Simulation summary

Compound & Case & Method & Remark & Shortest F-La bond length between adsorbate and surface [Å] & Shortest C-La bond length between adsorbate and surface [Å] & Shortest C-O bond length between adsorbate and surface [Å] & Largest change in C-C bond length on adsorption [Å] & Largest change in carbon-fluorine bond length on adsorption [Å] \\
\hline
hexafluorobutadiene adsorbed on bare hexagonal La2O3(0001) & adsorbed without dissociation, 0.83/nm² & r²SCAN+rVV10 & at best metastable, as a reacted form is lower in r2SCAN+rVV10 & 2.66 & 2.66 & 1.29 & 0.174 & 0.162 \\